Computed values

compound	space group	case	functional	remark	result
ScCaB₄	P6/mmm	Lu(Sc), 1-in-4 replacement	DFT (LDA)	-	density of electronic states g(E) within roughly 0.4 eV on either side of the Fermi level 0.259 states/eV per atom
NiSrSi₂	R3m	Hᵢ⁰, 32-atom supercell	hybrid DFT (HSE06)	-	density of electronic states g(E) within roughly 0.4 eV on either side of the Fermi level 0.183 states/eV per atom
D019 InNi₃	-	Pd(In), 1-in-6 replacement	hybrid DFT (HSE06)	doubtful: the cells may be in different spin or electronic states, so their differences needn't come from the stated change	density of electronic states g(E) within roughly 0.4 eV on either side of the Fermi level 0.273 states/eV per atom; spin polarization near EF -17.90 %; cell spin magnetic moment 14.98 μB; highest spin magnetic moment among all atomic sites 0.925 μB
Mo₆V	R3̄m	neutral antisite vanadium on the Mo sublattice (next to 8 Mo), 28-atom supercell	r²SCAN+D3(BJ)	-	density of electronic states g(E) within roughly 0.4 eV on either side of the Fermi level 0.516 states/eV per atom